Calculated properties

* BaIr₂Zn₃ (Cmcm, orthorhombic): r2SCAN formation energy -0.4 eV per atom
* Sr₂Zn₁₅In₂ (R-3m, rhombohedral): r2SCAN formation energy -0.2 eV per atom
* CuAg₃ (C2/m, monoclinic): r2SCAN formation energy 0.1 eV per atom
* SnCl4·5H2O (C2/c): r2SCAN+rVV10 formation energy -1.1 eV per atom
* C16H18ClNO (P-1): r2SCAN+rVV10 formation energy -0.1 eV per atom
* CaLaCu2Ga2 (P-3m1): r2SCAN formation energy -0.4 eV per atom
* Rb2Hg2PuTe4 (C2/m): r2SCAN+rVV10 formation energy -0.9 eV per atom
* La₃Ni₃Sn (P6₃/m, hexagonal): r2SCAN formation energy -0.5 eV per atom
* Ca₂HfTiO₆ (P2₁/c, monoclinic): r2SCAN formation energy -3.5 eV per atom
* RbCuInCl6 (C2): r2SCAN+rVV10 formation energy -1.4 eV per atom
* Mg₃Pt₁₂Ga (P4/mmm, tetragonal): r2SCAN formation energy -0.6 eV per atom
* Cs₄GeBr₆ (R-3c, rhombohedral): r2SCAN+rVV10 formation energy -1.7 eV per atom